{"compound": "diffusion of the pair of substitutional Si and a vacancy on Ta sites along the (0001) twin boundary in WC-type TaN", "method": "r²SCAN", "remark": "not checked against measurements; not relaxed in its magnetic state", "lowest-direction migration energy relative to bulk [eV]": 0.02, "migration barrier in the easiest direction minus the bulk's, plus the segregation energy [eV]": -0.98}